Within DFT (PBEsol), a neutral Ti vacancy defect in a sheet of TiSTe (supercell of 36 atoms at an in-plane biaxial strain of +3%) is found to have a height between the outermost atoms of 3.044 Å, a mean outward shift of the defect site's first shell of neighbours of 0.069 Å and a largest shift of a host atom of 0.178 Å.
A neutral Sc vacancy defect (site 2 of 2) in Sc₂GaAlO₆ [R3, #146] (calculated in a cell of 40 atoms) was studied in DFT-LDA, where its calculated widest gap near the Fermi level equals 4.001 eV and its calculated gap between filled and empty levels equals 0.000 eV.
The (100) surface of LiAg3 [I4/mmm] (6.0 Å film) was studied in DFT (PBEsol), where its mean distance to the nearest neighbour equals 2.770 Å, its distance between the film's outermost nuclei equals 4.097 Å and its shortest distance between two atoms equals 2.728 Å.
Within DFT-LDA, In₂GaAlAs₄ [Pm, #6] is found to have an energy of formation of -0.28 eV per atom.
A neutral Sn vacancy in Cu3Sn [P63/mmc] (24-atom cell) was studied in r2SCAN meta-GGA, where its density of states within about 0.4 eV of the Fermi level equals 0.278 states/eV per atom.
In experiments on CdO (Fm-3m), the mean surface energy is 0.5 J/m² (rough surface enthalpy from heat of dissolution of powder, heat of solution calorimetry). A (1 1 0) slab of zinc-blende CdO (10.8 Å thin film) was studied in DFT (PBEsol), where its surface energy equals 0.81 J/m².
Within DFT-LDA, a neutral Ni vacancy in NiCu2 [Immm] (27-atom cell) (remark: doubtful) is found to have a density of states within about 0.4 eV of the Fermi level of 0.762 states/eV per atom.
Within DFT (PBE), L12 ScIn₃ is found to have a density of states within about 0.4 eV of the Fermi level of 0.413 states/eV per atom.
Within PBE+D3(BJ), substitutional Nb on the W site in WVS₄ [P6̄m2, #187] (1 of 4 replaced) is found to have a lattice constant a of 3.171 Å, a lattice constant c of 11.79 Å, a mean distance from the doped site to its 6 nearest neighbours of 2.437 Å and a change in volume per atom of 1.048 %.
Within DFT (PBEsol), a neutral Al-on-Ga antisite (site 3 of 4) in Ga2AlN3 [Cm] (24-atom cell) is found to have a mean outward shift of the defect site's first shell of neighbours of -0.042 Å and a largest shift of a host atom of 0.047 Å.
Within r²SCAN+SOC, TiTaSi₄ [Amm2, #38] is found to have a density of states within about 0.2 eV of the Fermi level of 0.405 states/eV per atom.
Within DFT (PBEsol), a neutral Zn vacancy defect in Sc₂ZnSiO₆ [P2₁/c, #14] (calculated in a cell of 40 atoms) is found to have a mean outward shift of the defect site's first shell of neighbours of 0.054 Å and a largest shift of a host atom of 0.236 Å.
Cd₂PCl [P3m1, #156] was studied in PBE+D3(BJ), where its lattice constant a equals 4.315 Å, its lattice constant c equals 6.866 Å, its density equals 4.367 g/cm³, its mean distance to the nearest neighbour equals 2.546 Å and its mean spacing of the layers equals 6.866 Å.
The (11-20) surface of Sr2CaF6 [P-3m1] (7.9 Å film) was studied in DFT-LDA, where its ionization potential equals 6.93 eV.
Within SevenNet-l3i5 (machine-learned potential), TiWGe2Si2 [F222] is found to have a volume of 15.0 Å³ per atom.
Within PBE+D4, a neutral Te vacancy in Cd2SeTe [P3m1] (36-atom cell, from the pure elements) (remark: doubtful: it includes the strain energy of another functional's geometry) is found to have a defect formation energy of 2.36 eV.
An atomically thin sheet of HfSn₂SSe₅ [Cm, #8] (2 layers thick) was studied in rev-vdW-DF2, where its calculated smallest direct gap equals 0.712 eV.
Substitutional Ge on the Sb site (6-fold site) in CaSb₂ [P2₁/m, #11] (1 of 16 replaced) was studied in optB86b-vdW (remark: doubtful: it includes the strain energy of another functional's geometry), where its substitution energy equals 0.28 eV.
A (0 1 0) slab of TaMo₃N₄ [C2/m, #12] (5.7 Å thin film) was studied in DFT (PBEsol), where its work function equals 3.91 eV.
A (1 1 0) slab of TaNbC₂ [P4/mmm, #123] (8.9 Å thin film) was studied in DFT-LDA (remark: doubtful), where its density of states within about 0.2 eV of the Fermi level equals 0.421 states/eV per atom.
Within PET-OMat-S (machine-learned potential), CoNiAl₂ [P2₁, #4] is found to have a lowest optical phonon at the zone centre (negative if imaginary) of 140.5 cm⁻¹.
Within DFT-LDA, a (112̄0) slab of KTiSe₂ [R3m, #160] (7.5 Å thin film) is found to have a net moment of 0.22 μB per atom.
A (112̄0) slab of Tl₂VCS [P6̄m2, #187] (3.4 Å thin film) was studied in DFT-LDA, where its ionization potential equals 3.76 eV.
Within r2SCAN meta-GGA, SnGeSi6 [P-42m] is found to have a calculated widest gap near the Fermi level of 0.345 eV and a calculated gap between filled and empty levels of 0.345 eV.